Simulation summary

We ran r2SCAN meta-GGA on an O atom (bonded to 2 In and 2 Zn; to 2 In and 1 Zn without the defect; 3.47 Å from the defect) at interstitial H (charge +1; as a hydroxyl; nearest metals Ga at 2.3 Å, Zn at 2.5 Å, In at 2.6 Å, In at 2.9 Å and Ga at 2.9 Å) in amorphous phase of In-Ga-Zn-O with 1:3:6 cation stoichiometry (remark: not checked against measurements; a learned potential made the glass; without the cell's charged background, about 0.2 eV higher per unit of positive charge; with the core hole its sign may differ) and found that its O 1s XPS binding energy shift (initial-state approximation) referenced to the mean of all O sites in the defect-free film is -0.01 eV and its initial-state contribution to the O 1s binding energy shift, referenced to the same atom with no defect present is 0.33 eV.

When an O atom (bonded to 2 In, 1 Ga and 1 Zn; to 1 In, 1 Ga and 1 Zn without the defect; 2.42 Å from the defect) at an O vacancy holding two H (charge +2; as one H on metal and a hydroxyl; the missing O was bonded to 1 In, 2 Ga and 1 Zn; nearest metals Zn at 1.8 Å, In at 2.0 Å, Ga at 2.4 Å, Ga at 2.8 Å and Ga at 3.2 Å) in amorphous phase of In-Ga-Zn-O with 1:2:1 cation stoichiometry is calculated with r2SCAN meta-GGA (remark: not checked against measurements; a learned potential made the glass; includes a lasting rearrangement of the glass; without the cell's charged background, about 0.2 eV higher per unit of positive charge; with the core hole its sign may differ), the O 1s XPS binding energy shift (initial-state approximation) referenced to the mean of all O sites in the defect-free film is -0.31 eV and the initial-state contribution to the O 1s binding energy shift, referenced to the same atom with no defect present is 0.25 eV.

When an O atom (of a hydroxyl; neighbours Ga at 1.83 Å (which has 4 O), Zn at 2.00 Å (4 O); H at 1.035 Å; 1.04 Å from the defect) at interstitial H (charge +1; as a hydroxyl; nearest metals Ga at 2.3 Å, Zn at 2.3 Å, Ga at 2.4 Å, Ga at 2.6 Å and Zn at 2.8 Å) in amorphous oxide of Ga and Zn in the atomic ratio 1:1 is calculated with r2SCAN meta-GGA (remark: not checked against measurements; a learned potential made the glass; without the cell's charged background, about 0.2 eV higher per unit of positive charge; with the core hole its sign may differ), the O 1s XPS binding energy shift (initial-state approximation) referenced to the mean of all O sites in the defect-free film is 0.51 eV and the initial-state contribution to the O 1s binding energy shift, referenced to the same atom with no defect present is 1.28 eV.

We ran r2SCAN meta-GGA on an O atom (bonded to 2 In and 2 Zn; 3.60 Å from the defect) at an O vacancy (charge +2; the missing O was bonded to 4 In; nearest metals In at 2.1 Å, In at 2.2 Å, In at 2.4 Å, In at 2.8 Å and In at 3.6 Å) in amorphous oxide of In and Zn in the atomic ratio 5:1 (remark: not checked against measurements; a learned potential made the glass; without the cell's charged background, about 0.2 eV higher per unit of positive charge; with the core hole its sign may differ) and found that its O 1s XPS binding energy shift (initial-state approximation) referenced to the mean of all O sites in the defect-free film is 0.31 eV and its initial-state contribution to the O 1s binding energy shift, referenced to the same atom with no defect present is -0.07 eV.

We ran PBEsol on HSE06 geometries on the model's only O atom bonded to two Si and one Hf in the amorphous SiO2 on the channel's upper face in a stack of HfO2/SiO2 on Si(001) (model 2) (remark: atoms' shifts narrowly missed their lab check; one small model of the interface) and found that its initial-state O 1s binding-energy shift (relative to the mean line inside the amorphous SiO2 on the channel's upper face) is 0.92 eV.

We ran r2SCAN meta-GGA on an O atom (bonded to 1 In, 1 Ga and 1 Zn; 3.21 Å from the defect) at an O vacancy holding one H (charge -1; as H on metal; the missing O was bonded to 1 In and 2 Ga; nearest metals Ga at 1.6 Å, Ga at 1.8 Å, In at 2.3 Å, Zn at 3.2 Å and Zn at 3.2 Å) in underdense amorphous InGaZnO4 of density 4.75 g/cm³ (remark: not checked against measurements; a learned potential made the glass; metals trap two of the electrons, and in HSE06 such forms are almost never as stable as charge +1; without the cell's charged background, about 0.2 eV higher per unit of positive charge; with the core hole its sign may differ) and found that its O 1s XPS binding energy shift (initial-state approximation) referenced to the mean of all O sites in the defect-free film is -0.08 eV and its initial-state contribution to the O 1s binding energy shift, referenced to the same atom with no defect present is -0.06 eV.

When an O atom (bonded to 2 In and 1 Zn; 2.70 Å from the defect) at an O vacancy (charge +2; the missing O was bonded to 2 In and 2 Zn; nearest metals In at 2.2 Å, In at 2.3 Å, Zn at 2.4 Å, Zn at 2.8 Å and Zn at 3.0 Å) in amorphous phase of In-Ga-Zn-O with 3:1:1 cation stoichiometry is calculated with r2SCAN meta-GGA (remark: not checked against measurements; a learned potential made the glass; without the cell's charged background, about 0.2 eV higher per unit of positive charge; with the core hole its sign may differ), the O 1s XPS binding energy shift (initial-state approximation) referenced to the mean of all O sites in the defect-free film is -0.24 eV and the initial-state contribution to the O 1s binding energy shift, referenced to the same atom with no defect present is 0.30 eV.

When an O atom (bonded to 4 Zn; 3.90 Å from the defect) at interstitial H (charge +1; as a hydroxyl; nearest metals Ga at 2.4 Å, Zn at 2.5 Å, Zn at 2.5 Å, Zn at 2.6 Å and Zn at 2.8 Å) in amorphous oxide of Ga and Zn in the atomic ratio 1:2 is calculated with r2SCAN meta-GGA (remark: not checked against measurements; a learned potential made the glass; includes a lasting rearrangement of the glass; without the cell's charged background, about 0.2 eV higher per unit of positive charge; with the core hole its sign may differ), the O 1s XPS binding energy shift (initial-state approximation) referenced to the mean of all O sites in the defect-free film is 0.13 eV and the initial-state contribution to the O 1s binding energy shift, referenced to the same atom with no defect present is 0.04 eV.